## Ir(111)-(2×2)-O (θ = 1/4, fcc sites), surface Ir atom (bonded to O and 9 Ir, and to Zr of the adsorbate; 1.2 Å below the adsorbate-free surface's top heavy atom) beside intact adsorbed ZrCl4, coverage 0.98 per nm²
r2SCAN+rVV10 results
Ir–O bond length: 2.12 angstrom
min. Ir-Ir bond distance: 2.62 angstrom
maximum bond distance r_max(Ir–Ir): 2.85 angstrom
distance from surface Ir to the bonded Zr atom of the adsorbate: 2.80 angstrom